First-principles data

Within optB88-vdW, Fe2 Pt1 Ta1 (I-4m2, no. 119) is found to have a net magnetization of 0.9 μB/atom.
Au<sub>In</sub> (q = 0) in Au4 Cu3 In1 (C2/m, no. 12) (32-atom supercell, elemental reference states) was studied in r2SCAN+SOC (remark: doubtful), where its formation energy equals 0.5 eV.
Within HISS, the (010) facet of Ca6 F1 O5 (C2/m, no. 12) (5.1 Å thick) is found to have a calculated bandgap energy of 0.0 eV.
Within rev-vdW-DF2, Bi3Te4 (C2/m) is found to have a volume of 35 Å^3/atom.